Calculated properties

Formula; Space group; Case; Functional; Result
PdGeS; Pca21; +1.5% biaxial strain in the (010) plane, other dimensions held; optPBE-vdW; "energy difference ΔE with respect to the unstrained lattice 5.710 meV/atom; mean biaxial stress (tension positive) 3.434 GPa"
Fe₄TiMg; F4̄3m; [111] axis strained uniaxially by -0.5%; SevenNet-0 (machine-learned potential); "energy difference ΔE with respect to the unstrained lattice 0.195 meV/atom; uniaxial stress (tension positive) -0.969 GPa"
HfSe3; P21/m; +2% uniaxial strain along [100], other dimensions held; rev-vdW-DF2; "energy difference ΔE with respect to the unstrained lattice 2.625 meV/atom; uniaxial stress (tension positive) 1.847 GPa"
CuAuK₂Se₂; C2/m; -0.75% (010) biaxial strain; r²SCAN; "energy difference ΔE with respect to the unstrained lattice 0.740 meV/atom; mean biaxial stress (tension positive) -0.459 GPa"
C6H11NO2; P-1; +1.5% uniaxial strain along [010], other dimensions held; rVV10; energy difference ΔE with respect to the unstrained lattice 0.051 meV/atom
HfRu3C; Pm-3m; -1.6% biaxial strain in the (110) plane; SevenNet-l3i5 (machine-learned potential); "energy difference ΔE with respect to the unstrained lattice 7.110 meV/atom; mean biaxial stress (tension positive) -5.284 GPa"
AlNi₄Y₂Si₃; P4̄m2; +0.8% (001) biaxial strain; PBEsol; "energy difference ΔE with respect to the unstrained lattice 0.991 meV/atom; mean biaxial stress (tension positive) 1.447 GPa"
PuF₃; P6₃/mmc; [112̄0] axis strained uniaxially by +2.4%; PET-OMat-S (machine-learned potential); "energy difference ΔE with respect to the unstrained lattice 1.165 meV/atom; uniaxial stress (tension positive) 1.452 GPa"
cubic double perovskite NbAlSr₂O₆; -; [111] axis strained uniaxially by +3.6%; PET-OMAD-S (machine-learned potential); "energy difference ΔE with respect to the unstrained lattice 12.38 meV/atom; uniaxial stress (tension positive) 9.319 GPa"
Zn₂Hg₃Mg₂Te₇; R3m; -1.5% (101̄0) biaxial strain; SevenNet-0+D3(BJ) (machine-learned potential); "energy difference ΔE with respect to the unstrained lattice 2.214 meV/atom; mean biaxial stress (tension positive) -0.730 GPa"
Cu₃WTi₄; P4/mmm; -4.5% (100) biaxial strain; CHGNet 0.3.0 (machine-learned potential); "energy difference ΔE with respect to the unstrained lattice 10.39 meV/atom; mean biaxial stress (tension positive) -2.255 GPa"
AlGa₄As₂Sb₃; Imm2; +2% (100) biaxial strain; r²SCAN; "energy difference ΔE with respect to the unstrained lattice 8.371 meV/atom; mean biaxial stress (tension positive) 2.538 GPa"